Relaxed structures from a DFT study of these cases:
- O on N's site with added H near the interface of Si3N4 on the polar faces of Al0.25Ga0.75N
- O on N's site near the interface of Si3N4 on the polar faces of Al0.25Ga0.75N

They can include metastable forms and reference structures, such as a clean host or a free molecule. Learned potentials proposed many of the starting structures, and made any amorphous part.

A periodic cell (Al20Ga55H22N145OSi50, charge +2), relaxed in r2SCAN:
293
Lattice="11.4786 0 0 -0.4415 11.4701 0 -0.3003 -0.2072 23.7841" pbc="T T T"
H 7.266 10.33 0.018
N 10.194 1.192 0.478
N 0.037 6.62 0.544
N 9.171 4.394 0.677
N 6.987 1.972 0.791
N 3.828 2.706 0.834
N 0.747 3.509 0.837
N 6.083 5.018 0.762
N 2.121 8.891 0.832
N 10.557 9.669 0.823
N 4.301 11.074 0.779
N 8.298 7.36 0.922
N 5.234 8.035 0.899
N 1.633 0.407 0.958
N 3.098 5.793 0.954
N 7.464 10.419 1.005
Ga 8.742 2.483 1.225
Al 0.399 1.669 1.346
Ga 1.791 7.041 1.349
Ga 10.135 7.843 1.316
Al 9.245 10.962 1.299
Ga 6.529 0.27 1.415
Ga 3.359 0.886 1.427
Ga 5.682 3.181 1.381
Ga 2.572 4.083 1.444
Ga 10.947 4.856 1.38
Ga 7.827 5.553 1.422
Al 4.762 6.261 1.434
Al 0.835 10.176 1.399
Ga 6.975 8.63 1.516
Ga 3.896 9.325 1.483
N 9.224 10.922 3.233
N 0.352 1.738 3.273
N 8.788 2.495 3.252
N 5.655 3.305 3.349
N 10.961 4.82 3.299
N 10.094 7.822 3.305
N 0.853 10.062 3.323
N 6.525 0.192 3.372
N 3.487 0.941 3.384
N 2.571 4.043 3.4
N 7.815 5.52 3.353
N 4.823 6.319 3.364
N 1.74 7.105 3.363
N 6.934 8.608 3.436
N 3.888 9.311 3.416
Ga 1.683 0.433 3.9
Ga 10.094 1.228 3.933
Ga 6.991 2.001 3.91
Ga 0.805 3.498 3.947
Ga 9.197 4.266 3.925
Al 3.043 5.815 3.897
Ga -0.014 6.572 3.93
Ga 8.292 7.317 3.913
Ga 10.543 9.643 3.897
Ga 3.898 2.741 3.969
Al 6.075 5.037 3.951
Al 5.204 8.069 3.995
Al 2.134 8.848 3.982
Ga 7.452 10.424 3.952
Ga 4.342 11.132 4.021
N 6.091 5.023 5.844
N 2.995 5.833 5.84
N 1.69 0.436 5.896
N 10.099 1.198 5.905
N 6.985 1.942 5.895
N 3.889 2.738 5.92
N 0.776 3.521 5.915
N 9.249 4.28 5.889
N -0.017 6.515 5.913
N 8.292 7.324 5.874
N 5.183 8.12 5.886
N 2.155 8.847 5.899
N 10.53 9.604 5.9
N 7.434 10.44 5.926
N 4.375 11.117 5.983
Ga 10.091 7.781 6.242
Al 6.552 0.201 6.523
Ga 3.462 0.953 6.539
Ga 0.389 1.721 6.543
Ga 8.754 2.478 6.488
Ga 5.662 3.238 6.514
Ga 2.57 4.039 6.504
Al 10.979 4.764 6.494
Ga 7.852 5.515 6.457
Ga 4.77 6.307 6.496
Al 1.729 7.088 6.463
Ga 6.96 8.637 6.473
Al 3.889 9.362 6.512
Ga 0.827 10.13 6.54
Ga 9.217 10.892 6.535
O 9.977 7.692 8.301
N 6.563 0.199 8.436
N 8.748 2.5 8.439
N 10.983 4.782 8.401
N 7.801 5.507 8.405
N 1.722 7.116 8.366
N 6.939 8.628 8.433
H 9.953 8.662 8.368
N 3.912 9.333 8.409
N 3.461 1.012 8.509
N 0.421 1.691 8.532
N 5.631 3.27 8.479
N 2.61 4.009 8.476
N 4.829 6.314 8.466
N 0.867 10.217 8.545
N 9.249 10.866 8.525
Ga 9.19 4.3 9.03
Al 6.08 5.003 9.047
Ga 0.075 6.487 9.049
Ga 8.111 7.263 9.039
Al 5.197 8.094 9.024
Ga 10.071 1.293 9.113
Ga 6.971 1.991 9.095
Al 3.91 2.765 9.099
Ga 0.856 3.504 9.138
Ga 3.039 5.808 9.088
Ga 2.168 8.866 9.143
Ga 7.432 10.402 9.122
Ga 4.33 11.133 9.067
Al 1.793 0.512 9.164
Ga 10.736 10.226 9.519
N 9.194 4.323 10.944
N 6.13 5.008 10.938
N -0.027 6.672 10.923
N 8.358 7.396 10.895
N 5.217 8.093 10.908
N 3.904 2.776 10.997
N 2.959 5.853 11.03
N 4.268 11.056 11.006
N 1.683 0.458 11.079
N 10.064 1.299 11.056
N 7.04 1.989 11.061
N 0.815 3.507 11.13
N 2.184 8.822 11.098
N 7.439 10.42 11.072
N 10.576 9.82 11.349
Ga 10.96 4.871 11.543
Ga 6.459 0.183 11.609
Al 8.779 2.592 11.589
Ga 5.669 3.235 11.648
Ga 7.857 5.619 11.601
Ga 4.783 6.278 11.565
Ga 10.098 7.921 11.609
Ga 6.979 8.607 11.58
Al 3.945 9.276 11.625
Ga 3.482 0.983 11.717
Al 0.354 1.716 11.664
Al 1.678 7.086 11.69
Ga 2.609 4.065 11.796
Ga 9.084 11.079 11.88
Ga 1.014 10.146 11.975
H 0.227 1.475 13.231
H 3.633 1.104 13.285
N 6.101 0.041 13.437
N 8.95 2.952 13.388
N 6.984 8.278 13.446
N 10.801 5.212 13.45
N 8.082 5.777 13.496
N 5.012 6.115 13.453
N 1.391 7.17 13.545
N 9.992 7.822 13.486
N 4.067 8.7 13.559
N 5.58 3.15 13.73
N 2.955 4.288 13.657
N 9.031 0.004 13.833
N 1.599 9.844 13.846
H 6.552 3.406 13.944
H -0.01 4.542 13.879
Si 9.155 4.573 13.945
Si 8.397 7.423 14.019
H 4.267 9.629 13.968
Si -0.211 6.851 14.129
Si 5.492 7.621 14.055
Si 4.557 4.664 14.223
H 0.451 2.648 14.306
Si 2.396 8.342 14.337
H 9.332 10.985 14.402
Si 5.623 1.366 14.488
Si 6.956 11.199 14.51
Si 8.846 1.747 14.593
N 0.552 3.403 14.993
Si 2.176 3.906 15.125
Si 0.9 10.613 15.136
N 7.274 1.401 15.169
N 1.526 0.815 15.384
N 10.671 10.653 15.539
N 9.209 4.324 15.606
N 3.378 2.745 15.703
N 8.468 7.865 15.715
N 4.665 0.474 15.777
N 10.108 1.845 15.776
N 5.692 7.66 15.759
N 6.587 10.18 15.794
N 4.71 4.845 15.949
N -0.384 6.798 15.87
Si 10.628 3.466 16.037
N 2.811 8.045 16.012
Si 3.026 1.188 16.15
Si -0.096 0.811 16.157
H 9.033 5.105 16.226
N 1.951 5.263 16.243
Si 7.038 8.593 16.308
Si 4.542 3.353 16.849
Si 9.804 7.587 16.761
Si 4.375 7.93 16.76
N 1.282 10.018 16.76
Si 5.268 10.867 16.796
H 6.442 2.088 16.952
Si 0.503 5.756 17.014
Si 3.44 5.4 17.06
Si -0.371 10.197 17.165
N 4.242 9.578 17.389
N 11.082 4.214 17.475
Si 2.508 9.165 17.469
N 5.698 2.375 17.593
H 6.811 6.042 17.694
N 2.593 1.358 17.792
N 10.294 8.916 17.802
N -0.144 0.315 17.871
N 9.398 6.429 17.943
N 6.851 0.122 18.039
N 4.055 6.705 17.959
N 7.082 8.768 18.015
N 3.487 4.008 18.055
H 2.043 0.617 18.201
N 0.606 6.751 18.446
H 8.733 2.142 18.537
Si 7.927 5.988 18.653
Si 7.37 10.361 18.747
Si 2.67 2.735 18.799
Si 10.063 3.885 18.917
Si 5.911 1.277 19.022
N 9.646 2.205 18.982
N 8.356 4.425 19.2
Si 10.567 6.51 19.231
N 2.108 8.847 19.198
Si 10.358 0.683 19.285
N 8.977 10.67 19.367
Si 10.107 9.294 19.509
Si 6.5 8.121 19.58
Si 4.274 6.275 19.685
N 4.978 -0.07 19.817
N 1.298 3.025 19.829
Si 1.605 7.266 19.802
N 10.932 4.978 19.939
N 3.816 2.297 19.977
N 5.424 4.9 20.024
N 2.563 5.857 20.134
N 7.497 6.857 20.106
N 4.892 7.921 20.132
N 6.402 2.473 20.241
N 9.898 7.766 20.178
N 6.639 9.749 20.181
Si 7.109 4.043 20.296
N 2.14 0.315 20.364
Si 1.715 10.06 20.444
Si 1.128 4.652 20.474
N -0.029 9.884 20.462
Si 4.894 3.367 20.615
Si 3.772 0.738 20.652
Si 4.78 9.73 20.665
Si 1.126 1.591 20.909
N 10.986 0.93 21.001
H -0.389 10.698 20.977
Si 8.692 7.368 21.328
N 0.704 7.366 21.423
H 0.163 8.23 21.382
N 3.135 9.871 21.539
Si 7.26 10.086 21.779
N 8.365 0.277 22.015
N 7.344 4.32 22.037
N 0.775 4.823 22.191
N 9.544 6.024 22.223
N 8.206 8.739 22.191
H 7.556 0.83 22.321
N 4.069 0.938 22.334
N 4.501 3.645 22.271
N 5.53 10.141 22.272
Si 9.803 1.251 22.364
N 1.664 2.286 22.4
N 10.104 3.029 22.379
H 5.466 6.145 22.398
Si -0.166 6.235 22.496
Si 8.954 4.398 22.682
Si 5.758 4.751 22.788
Si 4.047 10.823 22.809
Si 3.418 2.408 22.894
Si 0.367 3.341 22.893
H 1.898 8.671 23.593
H 10.199 9.435 23.582
H 7.947 7.317 23.693
H 4.958 7.889 23.662

A periodic cell (Al20Ga55H22N145OSi50, charge +1, net moment 1 μB), relaxed in r2SCAN:
293
Lattice="11.4786 0 0 -0.4415 11.4701 0 -0.3003 -0.2072 23.7841" pbc="T T T"
H 7.273 10.333 0.019
N 10.195 1.202 0.477
N 0.041 6.633 0.541
N 9.173 4.408 0.68
N 6.987 1.984 0.784
N 3.83 2.717 0.835
N 0.748 3.523 0.838
N 6.088 5.03 0.766
N 2.123 8.903 0.836
N 10.561 9.683 0.819
N 4.302 11.083 0.777
N 8.301 7.373 0.918
N 5.24 8.045 0.904
N 1.633 0.419 0.954
N 3.101 5.806 0.951
N 7.467 10.429 1.006
Ga 8.741 2.496 1.23
Ga 10.138 7.859 1.318
Al 9.249 10.972 1.308
Ga 6.532 0.281 1.417
Ga 3.359 0.897 1.432
Al 0.401 1.682 1.351
Ga 5.685 3.192 1.39
Ga 10.95 4.873 1.39
Ga 7.832 5.572 1.435
Al 4.764 6.272 1.442
Ga 1.792 7.053 1.359
Al 0.837 10.19 1.409
Ga 2.575 4.096 1.451
Ga 6.982 8.638 1.529
Ga 3.9 9.335 1.488
N 8.788 2.51 3.246
N 9.228 10.935 3.235
N 0.354 1.757 3.273
N 10.963 4.845 3.307
N 10.1 7.843 3.291
N 0.855 10.076 3.327
N 6.524 0.208 3.369
N 3.488 0.956 3.383
N 5.659 3.322 3.354
N 2.573 4.057 3.404
N 7.823 5.547 3.364
N 4.825 6.331 3.369
N 1.74 7.116 3.365
N 6.943 8.618 3.444
N 3.894 9.323 3.417
Ga 1.682 0.448 3.91
Ga 10.095 1.242 3.936
Ga 6.994 2.015 3.92
Ga 9.199 4.281 3.93
Al 3.044 5.828 3.911
Ga 8.322 7.344 3.947
Ga 10.544 9.649 3.922
Ga 3.9 2.755 3.981
Ga 0.803 3.518 3.961
Al 6.084 5.056 3.964
Ga -0.025 6.608 3.956
Al 5.211 8.081 4.004
Al 2.138 8.86 3.988
Ga 7.452 10.438 3.958
Ga 4.342 11.146 4.026
N 3.002 5.844 5.846
N 1.688 0.457 5.892
N 10.097 1.218 5.896
N 6.983 1.957 5.898
N 3.891 2.751 5.928
N 0.769 3.547 5.922
N 9.246 4.279 5.881
N 6.104 5.042 5.855
N -0.001 6.564 5.921
N 8.314 7.372 5.902
N 5.187 8.132 5.889
N 2.166 8.858 5.896
N 10.532 9.632 5.901
N 7.421 10.46 5.918
N 4.368 11.132 5.983
Ga 10.108 7.843 6.45
Al 6.543 0.217 6.525
Ga 8.755 2.486 6.503
Ga 5.665 3.256 6.526
Ga 2.567 4.051 6.516
Al 10.972 4.803 6.513
Ga 7.87 5.546 6.48
Ga 4.776 6.32 6.509
Al 1.741 7.103 6.478
Ga 6.962 8.658 6.487
Al 3.893 9.373 6.517
Ga 0.834 10.144 6.543
Ga 9.206 10.912 6.538
Ga 3.451 0.964 6.556
Ga 0.383 1.739 6.553
H 9.726 6.099 7.348
N 6.539 0.214 8.433
N 8.756 2.499 8.45
N 11 4.781 8.432
N 7.815 5.547 8.437
N 1.72 7.106 8.373
N 6.952 8.63 8.439
N 3.922 9.331 8.41
N 3.423 1 8.522
N 0.416 1.694 8.529
N 5.63 3.281 8.488
N 2.613 4.007 8.483
N 4.825 6.319 8.473
O 10.118 7.949 8.5
N 0.844 10.184 8.524
N 9.212 10.904 8.497
Ga 9.193 4.296 9.042
Ga 0.02 6.554 9.05
Ga 8.238 7.339 9.032
Al 5.214 8.093 9.029
Ga 10.084 1.243 9.115
Ga 6.977 1.997 9.095
Al 3.901 2.754 9.104
Ga 0.863 3.494 9.149
Al 6.087 5.023 9.057
Ga 3.028 5.81 9.092
Ga 2.164 8.863 9.123
Ga 7.423 10.417 9.095
Ga 4.311 11.137 9.068
Al 1.727 0.458 9.171
Ga 10.585 9.792 9.248
N 6.127 5.003 10.946
N -0.023 6.652 10.942
N 8.357 7.387 10.911
N 5.215 8.089 10.913
N 3.903 2.766 11.002
N 9.194 4.314 10.956
N 2.962 5.844 11.035
N 4.263 11.051 11.006
N 1.685 0.451 11.09
N 10.066 1.295 11.056
N 7.039 1.984 11.063
N 0.819 3.494 11.14
N 2.183 8.808 11.083
N 7.431 10.414 11.051
N 10.559 9.761 11.22
Ga 10.965 4.862 11.539
Ga 6.461 0.173 11.599
Al 8.783 2.579 11.588
Ga 5.668 3.228 11.642
Ga 7.858 5.618 11.592
Ga 4.782 6.275 11.564
Ga 10.1 7.908 11.616
Ga 6.981 8.603 11.571
Al 3.934 9.271 11.615
Ga 3.474 0.97 11.718
Al 0.351 1.701 11.664
Al 1.675 7.076 11.685
Ga 2.609 4.057 11.794
Ga 9.118 11.038 11.788
Ga 0.961 10.123 11.893
H 0.224 1.489 13.237
H 3.683 1.115 13.289
N 6.096 0.02 13.428
N 8.946 2.948 13.388
N 6.982 8.281 13.447
N 10.796 5.206 13.454
N 8.079 5.775 13.497
N 5.009 6.114 13.455
N 1.392 7.157 13.547
N 9.993 7.822 13.497
N 4.06 8.698 13.556
N 5.578 3.144 13.73
N 2.955 4.283 13.66
N 9.028 -0.004 13.806
N 1.574 9.835 13.817
H 6.551 3.398 13.944
H -0.014 4.538 13.879
Si 9.15 4.569 13.941
Si 8.395 7.419 14.015
Si 5.489 7.622 14.049
H 4.262 9.631 13.956
Si -0.212 6.845 14.125
Si 4.557 4.66 14.22
H 0.447 2.65 14.301
Si 2.385 8.346 14.323
H 9.327 10.974 14.366
Si 5.617 1.351 14.466
Si 6.96 11.187 14.492
Si 8.845 1.728 14.574
N 0.551 3.397 14.999
Si 2.174 3.903 15.124
Si 0.895 10.609 15.114
N 7.27 1.388 15.153
N 1.526 0.811 15.378
N 10.669 10.652 15.533
N 9.204 4.324 15.606
N 3.373 2.743 15.708
N 8.465 7.861 15.716
N 4.662 0.47 15.773
N 10.101 1.841 15.771
N 5.689 7.659 15.757
N 6.589 10.179 15.79
N 4.711 4.842 15.948
N -0.384 6.795 15.871
Si 10.62 3.462 16.033
N 2.807 8.049 16.006
Si -0.098 0.81 16.144
Si 3.024 1.183 16.146
H 9.039 5.112 16.218
N 1.95 5.259 16.246
Si 7.036 8.592 16.303
N 1.282 10.022 16.75
Si 4.54 3.35 16.845
Si 9.805 7.587 16.756
Si 4.37 7.932 16.752
Si 5.269 10.867 16.785
H 6.434 2.079 16.938
Si 0.501 5.754 17.011
Si 3.442 5.399 17.057
Si -0.369 10.199 17.155
N 4.243 9.579 17.386
N 11.077 4.212 17.472
Si 2.507 9.168 17.458
N 5.699 2.373 17.587
H 6.81 6.046 17.695
N 2.594 1.356 17.792
N 10.297 8.918 17.797
N -0.145 0.317 17.865
N 9.398 6.434 17.944
N 6.853 0.123 18.035
N 4.053 6.706 17.955
N 7.083 8.769 18.013
N 3.491 4.009 18.056
H 2.039 0.618 18.198
N 0.606 6.75 18.445
H 8.743 2.141 18.512
Si 7.927 5.992 18.652
Si 7.371 10.363 18.741
Si 2.668 2.736 18.796
Si 10.062 3.887 18.913
Si 5.916 1.28 19.016
N 9.643 2.207 18.981
N 8.355 4.429 19.2
Si 10.567 6.513 19.229
N 2.106 8.852 19.193
Si 10.36 0.685 19.28
N 8.978 10.672 19.365
Si 10.11 9.298 19.502
Si 6.5 8.126 19.578
Si 4.273 6.28 19.68
N 4.978 -0.061 19.815
N 1.294 3.029 19.826
Si 1.605 7.27 19.798
N 10.929 4.98 19.937
N 3.808 2.307 19.983
N 5.424 4.907 20.022
N 2.563 5.862 20.132
N 7.498 6.863 20.105
N 4.892 7.926 20.129
N 6.399 2.479 20.237
N 9.9 7.772 20.175
N 6.639 9.755 20.179
Si 7.109 4.047 20.296
N 2.14 0.321 20.366
Si 1.716 10.066 20.439
Si 1.126 4.656 20.472
N -0.029 9.89 20.458
Si 4.893 3.374 20.614
Si 3.772 0.745 20.653
Si 4.78 9.738 20.662
Si 1.125 1.598 20.91
N 10.985 0.937 21
H -0.389 10.703 20.973
Si 8.694 7.375 21.326
N 0.705 7.372 21.419
H 0.164 8.236 21.378
N 3.136 9.879 21.535
Si 7.26 10.094 21.776
N 8.365 0.284 22.016
N 7.346 4.325 22.037
N 0.775 4.831 22.188
N 9.546 6.032 22.221
N 8.207 8.747 22.184
H 7.558 0.835 22.332
N 4.07 0.945 22.333
N 4.504 3.652 22.271
N 5.53 10.149 22.268
Si 9.805 1.258 22.369
N 1.664 2.296 22.399
N 10.105 3.038 22.38
H 5.469 6.149 22.396
Si -0.163 6.244 22.498
Si 8.956 4.407 22.686
Si 5.762 4.756 22.793
Si 4.048 10.83 22.81
Si 3.42 2.416 22.896
Si 0.368 3.351 22.896
H 1.898 8.681 23.598
H 10.208 9.455 23.579
H 7.945 7.328 23.69
H 4.967 7.898 23.667

A periodic cell (Al20Ga55H22N145OSi50, charge +1, net moment 1 μB), relaxed in r2SCAN:
293
Lattice="11.4786 0 0 -0.4415 11.4701 0 -0.3003 -0.2072 23.7841" pbc="T T T"
H 7.28 10.338 0.012
N 10.193 1.194 0.471
N 0.037 6.624 0.534
N 9.168 4.397 0.67
N 6.985 1.973 0.776
N 3.826 2.708 0.831
N 0.747 3.511 0.83
N 6.08 5.018 0.76
N 2.119 8.895 0.83
N 10.556 9.673 0.816
N 4.298 11.078 0.773
N 1.631 0.408 0.938
N 3.097 5.794 0.925
N 8.294 7.362 0.912
N 5.23 8.037 0.894
N 7.466 10.423 1
Ga 8.736 2.487 1.242
Ga 10.133 7.85 1.323
Al 9.248 10.96 1.315
Ga 6.531 0.273 1.425
Ga 3.352 0.887 1.437
Al 0.4 1.67 1.352
Ga 5.683 3.179 1.394
Ga 10.945 4.857 1.387
Ga 7.827 5.558 1.43
Al 4.755 6.263 1.44
Ga 1.793 7.043 1.357
Al 0.832 10.18 1.409
Ga 2.574 4.092 1.452
Ga 6.973 8.632 1.517
Ga 3.893 9.327 1.488
N 9.228 10.919 3.236
N 0.352 1.739 3.268
N 8.787 2.495 3.253
N 10.958 4.82 3.293
N 7.812 5.518 3.347
N 10.093 7.822 3.286
N 0.85 10.064 3.322
N 6.524 0.194 3.372
N 3.485 0.942 3.382
N 5.654 3.303 3.35
N 2.57 4.047 3.399
N 4.817 6.318 3.362
N 1.741 7.105 3.352
N 6.928 8.611 3.424
N 3.887 9.314 3.414
Ga 1.679 0.433 3.919
Ga 10.096 1.223 3.947
Ga 6.992 2 3.93
Ga 9.196 4.27 3.942
Al 3.038 5.818 3.918
Ga -0.021 6.578 3.947
Ga 8.295 7.32 3.921
Ga 10.543 9.629 3.931
Ga 3.895 2.742 3.983
Ga 0.8 3.5 3.961
Al 6.075 5.04 3.962
Al 5.204 8.069 4.002
Al 2.13 8.847 3.991
Ga 7.454 10.421 3.965
Ga 4.34 11.133 4.032
N 6.087 5.02 5.847
N 2.992 5.832 5.848
N 8.273 7.324 5.842
N 1.69 0.442 5.891
N 10.1 1.193 5.906
N 6.985 1.941 5.904
N 3.888 2.737 5.927
N 0.773 3.52 5.917
N 9.248 4.28 5.896
N -0.009 6.511 5.887
N 5.178 8.118 5.886
N 2.156 8.843 5.897
N 10.533 9.593 5.91
N 7.433 10.439 5.925
N 4.371 11.116 5.988
Ga 10.075 7.768 6.36
Al 6.554 0.194 6.532
Ga 8.762 2.475 6.507
Ga 5.662 3.24 6.527
Ga 2.564 4.038 6.517
Al 10.981 4.776 6.52
Ga 7.854 5.527 6.482
Ga 4.766 6.305 6.507
Al 1.711 7.085 6.474
Ga 6.966 8.628 6.478
Al 3.885 9.354 6.522
Ga 3.453 0.951 6.558
Ga 0.388 1.719 6.563
Ga 0.829 10.134 6.565
Ga 9.226 10.877 6.566
O 9.883 7.253 8.125
N 6.561 0.188 8.441
N 11.006 4.724 8.421
N 7.758 5.468 8.419
N 1.687 7.105 8.374
N 6.953 8.607 8.432
N 3.917 9.32 8.417
N 3.459 1.016 8.527
N 0.43 1.687 8.543
N 8.757 2.478 8.452
N 5.624 3.257 8.492
N 2.612 4.005 8.49
N 4.807 6.307 8.477
N 0.918 10.271 8.527
N 9.256 10.887 8.53
Ga 9.192 4.293 9.009
Al 6.068 4.999 9.047
Ga -0.056 6.547 9.014
Ga 8.221 7.26 8.98
Al 5.216 8.084 9.017
Ga 10.092 1.242 9.122
Ga 6.983 1.98 9.084
Al 3.907 2.759 9.097
Ga 0.846 3.496 9.133
Ga 2.998 5.82 9.078
Ga 2.133 8.87 9.118
Ga 7.462 10.385 9.097
Ga 4.323 11.124 9.056
Al 1.772 0.497 9.181
Ga 10.69 9.91 9.396
H 10.814 8.394 9.503
N 9.19 4.322 10.941
N 6.131 5.015 10.948
N -0.026 6.629 10.944
N 8.378 7.406 10.877
N 5.218 8.09 10.91
N 3.916 2.78 11.012
N 2.962 5.848 11.049
N 4.273 11.05 11.006
N 1.724 0.489 11.122
N 10.071 1.327 11.067
N 7.04 1.982 11.064
N 0.825 3.501 11.148
N 2.168 8.821 11.095
N 7.458 10.42 11.06
N 10.582 9.898 11.422
Ga 10.958 4.868 11.524
Ga 4.788 6.281 11.544
Ga 7 8.605 11.545
Ga 6.479 0.161 11.579
Al 8.782 2.596 11.576
Ga 5.69 3.243 11.619
Ga 7.88 5.642 11.562
Ga 10.131 7.977 11.567
Al 3.928 9.267 11.596
Ga 3.512 0.979 11.707
Al 0.356 1.717 11.669
Ga 2.607 4.055 11.741
Al 1.656 7.083 11.666
Ga 9.124 11.087 11.849
Ga 0.975 10.164 11.944
H 0.223 1.54 13.25
H 3.83 1.166 13.301
N 6.109 -0.005 13.412
N 8.917 2.958 13.389
N 6.975 8.282 13.433
N 10.773 5.207 13.451
N 8.056 5.783 13.487
N 4.983 6.117 13.459
N 9.987 7.815 13.474
N 1.398 7.138 13.553
N 4.056 8.691 13.554
N 5.587 3.154 13.741
N 2.987 4.255 13.696
N 9.021 0.019 13.834
N 1.597 9.83 13.848
H 6.569 3.383 13.943
H -0.043 4.537 13.868
Si 9.128 4.578 13.932
H 4.256 9.628 13.943
Si 8.394 7.427 13.996
Si 5.487 7.637 14.039
Si -0.23 6.845 14.109
Si 4.621 4.661 14.24
H 0.441 2.677 14.291
Si 2.39 8.337 14.326
Si 5.598 1.331 14.411
H 9.326 10.993 14.379
Si 6.957 11.192 14.493
Si 8.822 1.74 14.576
N 0.533 3.417 15.004
N 7.24 1.393 15.144
Si 0.893 10.605 15.125
Si 2.124 3.955 15.169
N 1.52 0.815 15.365
N 10.667 10.658 15.537
N 9.179 4.337 15.604
N 3.319 2.795 15.722
N 8.46 7.871 15.705
N 4.645 0.495 15.75
N 10.086 1.855 15.772
N 5.685 7.663 15.75
N 6.577 10.184 15.789
N -0.392 6.806 15.864
Si 10.592 3.478 16.033
N 4.732 4.848 15.961
N 2.805 8.045 16.015
Si -0.114 0.819 16.136
Si 3.018 1.183 16.114
H 9.02 5.132 16.209
N 1.947 5.295 16.26
Si 7.032 8.596 16.297
Si 9.796 7.599 16.748
Si 4.373 7.947 16.751
N 1.279 10.033 16.761
Si 5.264 10.882 16.777
H 6.423 2.068 16.917
Si 4.562 3.369 16.855
Si 0.478 5.779 17.015
Si 3.448 5.422 17.065
Si -0.373 10.21 17.162
N 4.234 9.596 17.374
N 11.069 4.226 17.466
Si 2.502 9.172 17.461
N 5.694 2.365 17.573
H 6.809 6.051 17.684
N 2.592 1.376 17.763
N 10.29 8.927 17.795
N -0.142 0.333 17.862
N 9.394 6.445 17.94
N 6.846 0.131 18.027
N 3.485 4.009 18.037
N 4.066 6.718 17.958
N 7.075 8.773 18.008
H 1.95 0.673 18.108
N 0.596 6.764 18.445
H 8.73 2.151 18.527
Si 7.923 5.999 18.645
Si 7.365 10.368 18.735
Si 2.665 2.737 18.797
Si 10.055 3.896 18.91
Si 5.909 1.279 19.018
N 9.641 2.216 18.974
N 8.35 4.435 19.19
Si 10.559 6.522 19.232
N 2.108 8.852 19.19
Si 10.355 0.695 19.281
N 8.972 10.682 19.354
Si 10.101 9.304 19.501
Si 6.499 8.132 19.577
Si 4.275 6.29 19.688
N 4.975 -0.061 19.806
N 1.294 3.032 19.816
Si 1.599 7.274 19.8
N 10.927 4.985 19.93
N 3.821 2.302 19.958
N 5.415 4.905 20.005
N 2.561 5.862 20.117
N 7.492 6.864 20.099
N 4.89 7.932 20.131
N 6.4 2.483 20.224
N 9.89 7.779 20.175
N 6.636 9.761 20.172
N 2.138 0.328 20.34
Si 7.109 4.051 20.293
N -0.031 9.894 20.448
Si 1.713 10.072 20.429
Si 1.118 4.657 20.471
Si 3.769 0.742 20.646
Si 4.893 3.373 20.611
Si 4.777 9.743 20.661
Si 1.121 1.596 20.904
N 10.983 0.937 20.993
H -0.391 10.707 20.966
Si 8.687 7.375 21.327
N 0.7 7.368 21.413
H 0.162 8.235 21.376
N 3.13 9.888 21.525
Si 7.254 10.098 21.774
N 8.361 0.286 22.01
N 7.34 4.325 22.029
N 0.77 4.827 22.18
N 9.541 6.028 22.211
N 8.197 8.748 22.175
N 4.066 0.946 22.322
N 4.498 3.648 22.261
N 5.523 10.154 22.259
H 7.559 0.83 22.354
Si 9.801 1.255 22.378
N 1.664 2.296 22.386
N 10.104 3.034 22.37
H 5.463 6.138 22.387
Si -0.169 6.24 22.502
Si 8.952 4.401 22.684
Si 5.755 4.749 22.796
Si 4.043 10.833 22.811
Si 3.416 2.413 22.897
Si 0.365 3.346 22.893
H 1.894 8.676 23.592
H 10.204 9.447 23.575
H 7.94 7.309 23.684
H 4.95 7.885 23.657
